Computed values

A F–Zr defect pair (F$_{i}$–Zr$_{In}$) in c-In$_{2}$O$_{3}$ (charge +1, spin 1/2, on the In site with 6 O at a mean 2.19 Å, about C1 symmetry, nucleus: In with 6 O at 2.11 to 2.22 Å, 4.67 Å from the atom with the most spin) was studied in r2SCAN on HSE06 geometries (remark: a lower, rearranged state exists; the isotropic part lacks core polarization), where its ¹¹⁵In isotropic hyperfine constant equals -24.2 MHz and its b(¹¹⁵In) (A∥ = a + 2b) equals 1.25 MHz.